First-principles data

crystal	system	functional	remark	result
SiO<sub>2</sub> glass	one HF molecule, at one cell's bottleneck, in a ring of 9 Si and 9 O atoms, centred 2.34 Å from the nearest atom of the undisturbed glass, closest contact H to O 1.68 Å	r2SCAN on r2SCAN+rVV10 geometries	not checked against measurements; a learned potential made the glass	energy barrier for permeation from the gas phase to the highest saddle point on the most favourable path through the glass 0.13 eV; activation energy for diffusion, from the most stable site to the top of the easiest path through the glass 0.48 eV
zinc and germanium co-doped AlN, rocksalt phase, at 16.7% and 16.7% of the cation sites, respectively	fully relaxed, single Al<sub>32</sub>Zn<sub>8</sub>Ge<sub>8</sub>N<sub>48</sub> SQS	PBEsol	the same calculation in r2SCAN+rVV10 missed its lab check	energy above the wurtzite phase 408.0 meV per formula unit